HSE06 run on BaLa2Te4 in Cmcm, (001) surface, ending in half a plane of BaTe over Te, from the bulk band edges finished: electron affinity χ = 4.20 eV
r²SCAN run on TaW8Mo3 in C2/m, (20-1) surface, ending in half a plane of W over Mo and Ta finished: work function = 3.93 eV
r²SCAN run on Y₄ScRh₅ in P4/mmm, (100) slab, Y₄Sc termination above 5 Rh and, on the other side, 5 Rh termination above Y₄Sc finished: surface energy averaged over both terminations = 2.01 J m⁻², average isotropic surface stress (positive = tensile) = -0.3 N/m
PBE0 run on cubic Y₂O₃ in Ia-3, pair made of a fluorine-for-oxygen substitution and an oxygen-site vacancy (remark: F_O–v_O(-1) has rearranged away from the named sites) finished: binding energy ((F_{O}-V_{O})[-1] formed from F_{O}[-1] + V_{O}[0], isolated defects minus complex) = 0.05 eV
r²SCAN with HSE06 band edges run on enargite Cu₃AsS₄, nitrogen-for-sulfur substitution, 2a site (0, 0.16, 0.37), most favorable growth conditions for the defect (remark: further charges may be stable) finished: midgap formation energy = 3.00 eV
HSE06 run on wurtzite ZnO in P6₃mc, pair made of a magnesium-for-zinc substitution and a nitrogen-for-oxygen substitution finished: binding energy (Fermi energy at mid-gap, isolated defects minus complex) = -0.17 eV, binding energy (Fermi energy at the conduction band edge, isolated defects minus complex) = -0.34 eV, binding energy (neutral defects, isolated defects minus complex) = -0.17 eV
HSE06 run on quartz (SiO₂) in P3₂21, oxygen–silicon divacancy (remark: a lower state of v_O–v_Si(+2) may be missing; v_O–v_Si(+2) may not be converged) finished: (+2/0) CTL above the VBM = 1.78 eV, (+2/0) CTL below the CBM = 6.00 eV
r²SCAN run on LaCoC2 in Cc, Co and La on each other's sites, charge: 0 finished: formation energy of a close antisite pair = 7.57 eV